DFT results

crystal	functional	remark	reaction energy relative to isolated adsorbed species, without coadsorbate interactions [eV]
elementary step CH3C(CH2)(CH3)NH2* + O* → CH3C(CH)(CH3)NH2* + OH* on Mo(110)	optB88-vdW//rev-vdW-DF2	not checked against measurements	0.54